Calculated properties

crystal & symmetry & case & theory & γ$_{surf}$ [J/m²] \\
\hline
Ga$_2$AgHf$_7$ (001) & P4/mmm & - & r2SCAN & 1.5 \\
LuFeB2 & Pnma & (011) surface & r2SCAN & 2.4 \\
CoAsS (100) & P2$_1$3 & spin-restricted & r2SCAN & 1.2 \\
Hf$_6$N (001) & Pmma & - & r2SCAN & 2.1 \\